HSE06 predicts that O_i defect in amorphous In-Zn oxide, cation ratio In:Zn = 1:3 (at a site where it rests at charge 0 as a peroxide ion, with O bonded to Zn at 1.94 Å, Zn at 2.08 Å, Zn at 2.15 Å, and O bonded to Zn at 1.99 Å, Zn at 2.14 Å, Zn at 2.29 Å, Fermi level at the conduction band minimum, against ½O2) (remark: a learned potential made the glass; not checked against measurements, and a related check on crystals missed; a single hole may be bound too weakly; one site in one model; includes a lasting rearrangement of the glass; a lower form of another sort isn't counted) has an E^f (q = -1) of 1.06 eV.
optB88-vdW//rev-vdW-DF2 gives RhCp(CO) adsorbed on Rh(211) (remark: the same calculation in rev-vdW-DF2 missed its lab check; some starts fell apart, so it may be short-lived) a formation energy relative to Rh(s), CH4(g), H2O(g) and H2(g) of 4.49 eV.
HISS predicts that oxygen vacancy near the a-HfO2/a-InGa3Zn2O8 interface (layer: amorphous InGa3Zn2O8, distance from interface 1: 1.4 Å, bonded atoms: 2 Ga + 1 Hf, Fermi level: VBM of a-InGa3Zn2O8, reference: O2 molecules) (remark: one site in one model; includes a wider rearrangement of the stack; not converged with the cell's size; a lower structure may be missing; not checked against measurements) has a defect formation energy E_f for q = +2 of -4.78 eV.
rev-vdW-DF2 predicts that SiI on Si-terminated MnP-type RhSi(011), axes b < a < c (remark: this method missed its lab check; some starts fell apart, so it may be short-lived) has an E_f [SiH4(g)/HI(g)/H2(g) reference] of -1.67 eV.
RPBE//rev-vdW-DF2 gives a SiBr2Cl surface species on tetragonal MoSi2(110) with Mo and Si in the outermost layer (remark: the same calculation in rev-vdW-DF2 missed its lab check) a formation energy referenced to gas-phase HCl, SiH4, HBr and H2 of -2.98 eV.
RPBE//rev-vdW-DF2 predicts that CHNH2 on the Si-terminated (10-12) surface of TaSi2 (remark: the same calculation in rev-vdW-DF2 missed its lab check; the surface itself rearranges) has an E_f [CH4(g)/NH3(g)/H2(g) reference] of 1.71 eV.
r²SCAN+rVV10//rev-vdW-DF2 predicts that the ring species cyclo[CCHCH2CH2CHCHCHCH] adsorbed on Si-terminated IrSi(011), axes ordered b < a < c (remark: the same calculation in rev-vdW-DF2 missed its lab check) has an E_f (vs. CH4(g), H2(g)) of 8.77 eV.
r2SCAN gives interstitial H near the interface of Si4O5N2 on Si(001) (8.2 Å into the Si from interface 2, bonded to 2 Si at charge +1, bonded to 1 Si at charge -1, Fermi level at the VBM of Si, against H2 molecules) (remark: one site in one model; not checked against measurements) a defect formation energy E_f for q = +1 of 1.00 eV, a defect formation energy E_f for q = 0 of 1.59 eV and a defect formation energy E_f for q = -1 of 2.19 eV.
r²SCAN+rVV10//rev-vdW-DF2 predicts that BN(C(CH3)(NCH3))(CH3) adsorbed on the Ni(111) surface (remark: the same calculation in rev-vdW-DF2 missed its lab check) has a formation energy referenced to gas-phase BH3, NH3, CH4 and H2 of 1.89 eV.
r2SCAN predicts that Cl on O's site in amorphous Ga2O3 (at an O site originally bonded to Ga at 1.86 Å, Ga at 1.86 Å, Ga at 1.91 Å, Fermi level at the conduction band minimum, against ½Cl2 and ½O2) (remark: a learned potential made the glass; not checked against measurements; one site in one model; the ion has left its site, so it's more like an interstitial near a neutral vacancy; includes a lasting rearrangement of the glass) has an E^f (q = -1) of 3.95 eV.
RPBE//rev-vdW-DF2 predicts that CH3N(C)CH2/Co(0001) (remark: the same calculation in rev-vdW-DF2 missed its lab check) has an E_f [CH4(g)/NH3(g)/H2(g) reference] of 5.06 eV.
optB88-vdW//rev-vdW-DF2 predicts that C2H5(ads) on β-Mo2N(001) (Mo/N-term.) (remark: the same calculation in rev-vdW-DF2 missed its lab check) has an E_f (vs. CH4(g), H2(g)) of 0.72 eV.